DFT results

| formula | symmetry | case | functional | result |
|---|---|---|---|---|
| trigonal HgGeNAs | P3m1, trigonal | - | PET-OMAD-S (machine-learned potential) | energy of formation 0.3 eV per atom |
| orthorhombic Mo2CoNi | Pmmm, orthorhombic | - | DFT-PBEsol | energy of formation 0.0 eV per atom |
| 2H delafossite CuAlO2 | - | biaxially strained by -2% in the (0001) plane | PBE+D4+U | theoretical smallest direct gap 3.329 eV |
| orthorhombic Ag | Cmcm, orthorhombic | - | SevenNet-l3i5 (machine-learned potential) | energy relative to the fcc structure 103.1 meV/atom |